Simulation summary

crystal	space group	system	theory	remark	result
ordered Zr0.5Ti0.5Si2	Amm2, no. 38	+1% biaxial strain parallel to (001)	DFT-PBEsol	-	lattice constant a 3.644 Å; cell length b 3.630 Å; unit-cell parameter c 13.91 Å; density 4.539 g/cm^3; mean distance to the closest neighbouring atom 2.547 Å; shortest bond length from Si to its first coordination sphere 2.415 Å
CuInSn2O6	Amm2	-	TPSS	doubtful: it includes the strain energy of another functional's geometry	ΔHf -1.13 eV/atom
TaWMo2P4	Pmm2	-	PET-OMat-S (machine-learned potential)	-	ΔHf -0.66 eV/atom
Al3 As2 P1	Imm2, no. 44	[010] axis strained uniaxially by -0.5%	PET-OMat-S (machine-learned potential)	-	volume per atom 22.5 Å³ per atom